Within r²SCAN+rVV10, an isolated slab with 6 metal-atom layers built from bulk ferroelectric Pca21 HfO2 in the (100) orientation (polar axis: c, supercell: 1×2 (51 Å²), surfaces: bare, defects per supercell: 1 Mg_Hf + 1 V_O, dopant position: outermost cation layer) (remark: not checked against measurements; the doped film is only metastable) is found to have an E_sol, Mg from rock-salt MgO, monoclinic HfO2 given off of 0.272 eV per Mg and a change in vacuum-level offset upon doping (face nearer the dopants minus far face) of -0.01 eV.